First-principles data

With r2SCAN+rVV10, we obtain for amorphous Hf82Si18 oxide (remark: a learned potential made the glass) a Born effective charge averaged over Hf atoms of 4.91 e, a Born effective charge averaged over O atoms of -2.34 e and a Born effective charge averaged over Si atoms of 3.57 e.

Calculations on amorphous Nb93La7 oxide with r2SCAN with HSE06's shift (remark: a learned potential made the glass) yield a calculated band gap energy by the Tauc method of 4.158 eV.